## dissociation of adsorbed SiCl$_{3}$N(CH$_{3}$)$_{2}$ into adsorbed N(CH$_{3}$)$_{2}$ and SiCl$_{3}$ on Si-terminated ZrSi$_{2}$(021) (lattice parameters c < a < b)
harmonic transition-state theory on optB88-vdW//rev-vdW-DF2 results
remark: the same calculation in rev-vdW-DF2 missed its lab check on barriers; a lower path, on which other bonds change too, may exist; only an estimate, as no saddle converged
log10(k$_{f}$/s⁻¹) at 200 °C: -2.6
log10(k$_{f}$/s⁻¹) at 300 °C: 0.0
log10(k$_{f}$/s⁻¹) at 400 °C: 1.9
log10(k$_{rev}$/s⁻¹) at 300 °C, per site at unit coverages: -9.8
log10 of the reactive sticking coefficient at 300 °C: -10.8